DFT results

Task: estimate the MS0 result for Co3Ni3In2 intermetallic [Fmmm, orthorhombic].
Answer: DOS near EF (about ±0.4 eV) 0.635 states/eV per atom, spin polarization around the Fermi energy -43.50 % and largest single-site spin moment (m_max) 1.840 μ_B

Task: estimate the PBEsol result for Sr(i)^0 in Ba5Sr4 intermetallic [I4/mmm, tetragonal] (supercell size: 27 atoms).
Answer: DOS near EF (about ±0.4 eV) 1.392 states/eV per atom

Task: estimate the PBEsol result for CaZn4Al2 [I4/mmm].
Answer: DOS near EF (about ±0.4 eV) 0.392 states/eV per atom

Q: What does HSE12 give for Rh(Zn)^0 (next to 4 Cu, 2 Rh and 6 Zn) in RhCu2Zn5 intermetallic [C2/m, monoclinic] (supercell size: 32 atoms)?
A: The DOS near EF (about ±0.4 eV) is 0.213 states/eV per atom.

Q: What does optB88-vdW give for Cd(Mg) in Mg2LaPd intermetallic [Cmcm, orthorhombic] (sublattice concentration 1/12)?
A: The DOS near EF (about ±0.4 eV) is 0.559 states/eV per atom.

Q: What does PBEsol give for PtCuAl6 [Pmmm] (remark: doubtful)?
A: The DOS near EF (about ±0.4 eV) is 0.369 states/eV per atom.

Q: What does PBEsol give for the europium aluminum germanide EuAl2Ge2 [P-3m1, trigonal]?
A: The DOS near EF (about ±0.4 eV) is 1.379 states/eV per atom, the spin polarization around the Fermi energy is 90.07 % and the largest single-site spin moment (m_max) is 6.731 μ_B.

Task: estimate the r2SCAN result for O(i)^0 in scandium titanium oxide ScTiO [P4/nmm, tetragonal] (supercell size: 24 atoms).
Answer: DOS near EF (about ±0.4 eV) 0.627 states/eV per atom

Q: What does PBEsol give for Cu(Pd) in V5Pd intermetallic [C2/m, monoclinic] (sublattice concentration 1/4)?
A: The DOS near EF (about ±0.4 eV) is 1.065 states/eV per atom.

Q: What does r²SCAN+rVV10 give for Ru2Ni3CuAl6 intermetallic [P4mm, tetragonal]?
A: The DOS near EF (about ±0.4 eV) is 0.394 states/eV per atom.

Q: What does HISS give for Ca3Ag2Al7 intermetallic [R-3m, rhombohedral]?
A: The DOS near EF (about ±0.4 eV) is 0.308 states/eV per atom.

Task: estimate the HSE06 result for the barium gold phosphide BaAuP [P-3m1, trigonal].
Answer: DOS near EF (about ±0.4 eV) 0.079 states/eV per atom

Q: What does PBEsol give for Co(Ru) in RuAl6 intermetallic [Cmcm, orthorhombic] (sublattice concentration 1/4)?
A: The DOS near EF (about ±0.4 eV) is 0.313 states/eV per atom.

Q: What does r2SCAN give for V(Sr)^0 in strontium magnesium rhodium oxide Sr2MgRhO6 [I4/m, tetragonal] (supercell size: 30 atoms) (remark: not the ground state)?
A: The DOS near EF (about ±0.4 eV) is 0.363 states/eV per atom, the spin polarization around the Fermi energy is -45.59 %, the total spin moment per cell is 11 μ_B and the largest single-site spin moment (m_max) is 1.333 μ_B.

Task: estimate the PBEsol result for Pb(Nb) in niobium subcarbide (Nb2C) [P-3m1, trigonal] (sublattice concentration 1/18).
Answer: DOS near EF (about ±0.4 eV) 0.460 states/eV per atom

Task: estimate the r2SCAN result for V(Au)^0 in ZrNiAuAl intermetallic [P-6m2, hexagonal] (supercell size: 32 atoms).
Answer: DOS near EF (about ±0.4 eV) 0.492 states/eV per atom

Task: estimate the HSE06 result for the barium niobium iron oxide Ba3NbFe2O9 [P-3m1, trigonal].
Answer: DOS near EF (about ±0.4 eV) 0.096 states/eV per atom, spin polarization around the Fermi energy 100 % and largest single-site spin moment (m_max) 3.981 μ_B

Task: estimate the HISS result for the tantalum niobium titanium carbide Ta3Nb2TiC6 [P1, triclinic].
Answer: DOS near EF (about ±0.4 eV) 0.257 states/eV per atom

Task: estimate the HSE12s result for ZrPd6Ga intermetallic [P4/mmm, tetragonal].
Answer: DOS near EF (about ±0.4 eV) 0.199 states/eV per atom

Task: estimate the PBEsol result for Bi(S) (site 1 of 2) in ordered CdS0.6Se0.4 [Immm, orthorhombic] (sublattice concentration 1/9) (remark: doubtful: it relaxed to a cell whose proportions differ from the given one's by over 8%).
Answer: DOS near EF (about ±0.4 eV) 0.264 states/eV per atom

Q: What does HSE06 give for a neutral Ag vacancy (site 2 of 3) in Ag5Al3 [C2/m] (24-atom cell)?
A: The DOS near EF (about ±0.4 eV) is 0.220 states/eV per atom.

Task: estimate the r²SCAN+SOC result for V(Ta)^0 in Ti3TaC2N2 [R-3m, rhombohedral] (supercell size: 32 atoms).
Answer: DOS near EF (about ±0.4 eV) 0.305 states/eV per atom

Q: What does HSE06 give for Sr(Ca) in Ca2RhIn3 intermetallic [R-3m, rhombohedral] (sublattice concentration 1/8)?
A: The DOS near EF (about ±0.4 eV) is 0.408 states/eV per atom.

Task: estimate the r2SCAN result for Ni(Al) (8-fold site) in Pd5Al3 intermetallic [Pbam, orthorhombic] (sublattice concentration 1/12).
Answer: DOS near EF (about ±0.4 eV) 0.282 states/eV per atom

Q: What does HISS give for F(B) in hafnium cobalt boride HfCo2B2 [I4/mmm, tetragonal] (sublattice concentration 1/10)?
A: The DOS near EF (about ±0.4 eV) is 0.234 states/eV per atom.

Q: What does r2SCAN give for Pt(Fe)^0 (next to 13 Fe and 1 Pt) in Fe8Pt intermetallic [I4/mmm, tetragonal] (supercell size: 27 atoms)?
A: The DOS near EF (about ±0.4 eV) is 0.512 states/eV per atom, the spin polarization around the Fermi energy is -50.00 %, the total spin moment per cell is 65.66 μ_B and the largest single-site spin moment (m_max) is 2.952 μ_B.

Task: estimate the revTPSS result for the ruthenium nickel aluminum silicide Ru2Ni3Al2Si3 [Amm2, orthorhombic].
Answer: DOS near EF (about ±0.4 eV) 0.304 states/eV per atom

Q: What does HSEsol give for NbMoCo4 intermetallic [P-3m1, trigonal]?
A: The DOS near EF (about ±0.4 eV) is 0.544 states/eV per atom and the spin polarization around the Fermi energy is -13.76 %.

Q: What does r²SCAN+D3(BJ) give for P(C) (next to 3 Nb and 3 Zr) in zirconium niobium aluminum carbide ZrNb3Al2C2 [P3m1, trigonal] (sublattice concentration 1/8)?
A: The DOS near EF (about ±0.4 eV) is 0.377 states/eV per atom.

Task: estimate the HSE06 result for the barium gold antimonide Ba2AuSb [P4/mmm, tetragonal].
Answer: DOS near EF (about ±0.4 eV) 0.281 states/eV per atom, shear modulus (VRH average) 18.43 GPa, modulus of elasticity (Hill average) 46.42 GPa, second-order elastic constant C11 54.73 GPa, second-order elastic constant C12 20.45 GPa and second-order elastic constant C13 19.74 GPa

Q: What does r2SCAN give for Sr(Ba)^0 in ordered Ba0.75Sr0.25Au [Im-3m, cubic] (supercell size: 32 atoms)?
A: The DOS near EF (about ±0.4 eV) is 0.716 states/eV per atom.

Task: estimate the PBEsol result for Al(Zn) in TaNi6Zn intermetallic [P-6m2, hexagonal] (sublattice concentration 1/6).
Answer: DOS near EF (about ±0.4 eV) 0.803 states/eV per atom